amorphous In-Ga-Zn oxide (In:Ga:Zn = 2:1:2), Zn atom (bonded to 5 O at 1.99 to 2.26 Å), defect-free, quenched sample 3 by LAK on r2SCAN geometries (remark: such values missed their lab check; a learned potential made the glass) => nuclear quadrupole coupling constant C_Q of ⁶⁷Zn 7.0 MHz
GaAs(110) fully covered with Ga–OH and As–H groups (one adsorbate per top-layer Ga or As), band of the Ga-O stretch of OH bonded to Ga (mixed with the motion of the slab's own bonds; 6 modes per cell), simulation cell of 1.4 nm² by PBEsol => intensity-weighted band centre (harmonic) 615 1/cm
C14 Ru2Sc by RPBE + Boltzmann transport (remark: the same calculation in r2SCAN missed its lab check; the mean free path is too short for Boltzmann transport to be reliable) => phonon-limited electrical resistivity along a at 295 K 82.2 μΩ cm, electrical resistivity due to phonon scattering at 295 K, current along c 46.4 μΩ cm, orientationally averaged phonon-limited resistivity at 295 K 65.4 μΩ cm
amorphous Ga-Zn oxide (Ga:Zn = 5:1), 13 O atoms (those within 4 Å of the defect) at an O vacancy (charge 0; the missing O was bonded to 3 Ga; nearest metals Ga at 1.4 Å, Ga at 1.5 Å, Ga at 2.1 Å, Ga at 3.2 Å and Ga at 3.3 Å) by r2SCAN (remark: not checked against measurements; a learned potential made the glass) => average O 1s XPS binding-energy shift (initial-state approximation, referenced to the same atoms without the defect) 0.10 eV
bare Mo(110), reaction C6H6N* + H2O → aniline + OH* at a full inhibitor layer of aniline (bound by aniline → C6H6N* + ½ H2; 2.6 per nm²), 1.54 nm² cell, gas at 10 Pa by transition-state theory on optB88-vdW//r2SCAN+rVV10 (remark: r2SCAN+rVV10 missed its lab check on layers' densities and losses) => Ea(from adsorbed state, 250 °C) in the Arrhenius rate law 1.30 eV, log10(k/s⁻¹) from the adsorbed state at 250 °C -2.7, log10 of the back-reaction rate constant in s⁻¹ at 250 °C 9.1, Arrhenius activation energy for product desorption into the gas phase at 250 °C 1.00 eV, common logarithm of k_des in s⁻¹ for the volatile product at 250 °C 11.0, log10 of the reactive sticking coefficient at 250 °C -15.0
reaction SiCl* → Cl* + Si* on Si/Ti-terminated C54-TiSi2(131) (axes a < b < c) by rev-vdW-DF2 (remark: not checked against measurements) => reaction energy for separately adsorbed reactants and products -1.02 eV
Al(CH3CH(CH3)O)(N(CH3)2)2 adsorbed on Al-terminated γ-TiAl(110) by rev-vdW-DF2 (remark: this method missed its lab check) => adsorbate binding energy (negative = attractive) -3.11 eV, ΔEf (vs. Al(s), CH4(g), H2O(g), NH3(g), H2(g)) 1.57 eV
diamond cubic Si (space group Fd-3m), substitutional Mo, total magnetization (μB): 2 for q = 0, 1 for q = -1 by r2SCAN (remark: one charge would lose its carrier to a band; such values missed their lab check) => Franck–Condon relaxation energy in charge state 0 after a vertical transition from charge state -1 0.05 eV, Huang-Rhys parameter for charge state 0, from the relaxed geometry of charge state -1 1.5, effective vibrational quantum ħΩ at charge 0 along the generalized coordinate Q between charge states 0 and -1 34 meV, Franck–Condon relaxation energy in charge state -1 after a vertical transition from charge state 0 0.05 eV, Huang-Rhys parameter for charge state -1, from the relaxed geometry of charge state 0 1.4, effective vibrational quantum ħΩ at charge -1 along the generalized coordinate Q between charge states 0 and -1 34 meV
4H-SiC(11-20) with all other sites capped by H, reaction C2H5* → H* + C2H4(g) (β-hydride elimination; the group's β H atom goes to the Si atom that bore the alkyl) at two bonded surface atoms (Si-C2H5 and C-H), surface supercell of 1.07 nm² by transition-state theory on RPBE//r2SCAN+rVV10 (remark: not checked against measurements) => log10 of the rate coefficient for crossing the barrier, in s⁻¹, at 1100 °C -1.8, log10 of the rate coefficient for crossing the barrier, in s⁻¹, at 1350 °C 0.6, log10 of the rate coefficient for crossing the barrier, in s⁻¹, at 1600 °C 2.4
bare Ru(0001), band of the C-H stretch of CH3 bonded to N (the highest in wavenumber of 5 such; one mode per cell) at the reacting site after the step Hf(NMe2)4 → Hf(NMe2)3* + NMe2*, 1.0 nm² cell by rev-vdW-DF2 (remark: such values missed their lab check in r2SCAN+rVV10; the product may have lower forms) => ω_harm 3029 1/cm
tetragonal (P42/nmc) ZrO2 with La on 12.5% of the cation sites and compensating vacancies on 3.12% of the O sites, stress-free, one quasi-random Zr28La4O62 cell by LDA (remark: not checked against measurements) => smallest pseudocubic lattice constant 5.103 angstrom, second-longest pseudocubic lattice parameter 5.108 angstrom, longest pseudocubic axis 5.139 angstrom
wurtzite GaN doped with 16.7% B on the cation sites, (0001) film, +2% biaxial strain, one Ga40B8N48 SQS, lowest-barrier unconstrained switching path found, 48 f.u. by LDA (remark: not checked against measurements) => ferroelectric switching energy barrier 100.7 meV per formula unit
Ge-Ge scission by OH⁻(aq) (Ge model cluster: Ge(GeH3)(OH)2-GeH3), extra explicit waters: 3, etchant: 1 M, mechanism: associative by PBE0-D3(BJ)/SMD//B3LYP-D4 (remark: this method missed its lab check) => G_rel of the product complex (25 °C, reference: infinitely separated reactants) 10.8 kJ/mol
MoF6 adsorbed on the chlorine-terminated Si0.5Ge0.5(100) surface with a (2×1) dimer reconstruction and a single Cl on each dimer atom, undissociated, 0.82 molecules/nm² by r2SCAN+rVV10 in VASP (remark: not checked against measurements; the gap nearly closes, so it's sensitive to the cell and method; one random arrangement of the alloy) => electronic adsorption energy ΔE_ads, exothermic negative -0.30 eV
beta-Ga2O3 (space group C2/m), Cr dopant on a Ga site, Ga site surrounded by 4 O atoms averaging 1.84 Å away, m_tot(q = +3) = 0 μB, m_tot(q = +2) = 1 μB by r2SCAN (remark: one charge would lose its carrier to a band) => total mass-weighted distortion ΔQ (+3/+2) 2.00 amu^½ Å, largest atom displacement on changing charge state, +3/+2 0.13 angstrom
alpha-Si3N4 (space group P31c), P interstitial by DD-RSH-CAM (remark: a lower state may be missing; this method missed its lab check on levels) => luminescence band width at 300 K for capture of a hole by the defect with charge -1 0.73 eV
the gas-phase dissociative ionization e⁻ + Si(allyl)(OMe)3 → Si(allyl)(OMe)2 + OCH3⁺ (rearranged) + 2 e⁻ by B2GP-PLYP-D3(BJ)//ωB97X-D3(BJ) (remark: not checked against measurements) => thermochemical reaction threshold ΔE(0 K) 12.31 eV
atomistic model 4 of SiO2 on the (001) surface of silicon, Si atom (bonded to 4 O at 1.60 to 1.63 Å; 7.9 Å into the amorphous SiO2 from the interface) in a stack by HSE06 (remark: one small model of the interface) => q_Si (IAO, ground state) 1.84 e
gas-phase reaction YCp3(PMe3) → YCp3 + PMe3 by a collision-limit estimate on ωB97M(2)//PBE0-D3(BJ) (remark: not checked against measurements) => common logarithm of an upper bound on the high-pressure-limit rate constant in s⁻¹ at 200 °C 8.8, common logarithm of an upper bound on the high-pressure-limit rate constant in s⁻¹ at 300 °C 10.5, common logarithm of an upper bound on the high-pressure-limit rate constant in s⁻¹ at 400 °C 11.7
SiO2 on Si0.75Ge0.25(110) strained to Si, Ge atom (bonded to 2 Si at 2.38 to 2.39 Å and 2 Ge at 2.43 to 2.44 Å; 8.7 Å into the Si0.75Ge0.25 from the interface) in a stack by HSE06 ΔSCF (remark: atoms' shifts narrowly missed their lab check; one small model of the interface) => Ge 2p BE shift (reference: mean peak position inside the Si0.75Ge0.25) 0.03 eV
gaseous TeO2Cl2, name: dichlorodioxotellurium by ωB97M-V//ωB97X-D3(BJ) => energy change of the cation on relaxation from the neutral geometry -0.64 eV, energy change of the anion on relaxation from the neutral geometry -1.22 eV
SiIOC(CH3)(CHC(CH3)(O)) adsorbed on Si-terminated MnP-type RhSi(011) (axes b < a < c) by rev-vdW-DF2 => shortest adsorbate-to-substrate O–Si bond distance 1.69 angstrom, shortest adsorbate-to-substrate C–Si bond distance 1.97 angstrom, shortest adsorbate-to-substrate Si–Rh bond distance 2.29 angstrom, shortest adsorbate-to-substrate I–Rh bond distance 2.98 angstrom, maximum C–C bond distance in the adsorbate 1.52 angstrom, longest C-O bond length in the adsorbate 1.46 angstrom
amorphous In2O3, O atom (bonded to 4 In; 3.93 Å from the defect) at interstitial H (charge -1; as a hydroxyl; nearest metals In at 2.6 Å, In at 2.7 Å, In at 2.7 Å, In at 3.2 Å and In at 3.2 Å) by LAK on r2SCAN geometries (remark: such values missed their lab check; a learned potential made the glass; it may ionize in a larger cell; metals trap two of the electrons, and in HSE06 such forms are almost never as stable as charge +1; includes a lasting rearrangement of the glass) => C_Q(¹⁷O) 2.07 MHz
intermediate 1 in the scission of the Si-Ge bond of SiGe (cluster model SiH(GeH3)(OH)-GeH3) by the HF2⁻ anion in an aqueous medium, 3 further explicit waters, etchant at 1 mol/L, associative path; at this point: adduct by B3LYP-D4/C-PCM => internuclear distance of the scissile Si–Ge bond to the leaving group 2.406 angstrom, new Si–F bond length 1.783 angstrom, ∠(new ligand–central atom–leaving group) 91 degrees